indium-antimony-selenium glass (15 at.% In, 5 at.% Sb and 80 at.% Se) by r²SCAN+rVV10 (remark: a learned potential made the glass) → harmonic heat capacity (100 K) 0.215 J/(g K), harmonic heat capacity (150 K) 0.249 J/(g K), harmonic heat capacity (200 K) 0.264 J/(g K), harmonic heat capacity (250 K) 0.272 J/(g K), harmonic heat capacity (300 K) 0.277 J/(g K), harmonic heat capacity (400 K) 0.282 J/(g K)
amorphous Nb35Si7Te58 oxide by r²SCAN+rVV10 (remark: a learned potential made the glass) → harmonic heat capacity (100 K) 0.191 J/(g K), harmonic heat capacity (150 K) 0.273 J/(g K), harmonic heat capacity (200 K) 0.335 J/(g K), harmonic heat capacity (250 K) 0.381 J/(g K), harmonic heat capacity (300 K) 0.416 J/(g K), harmonic heat capacity (400 K) 0.462 J/(g K)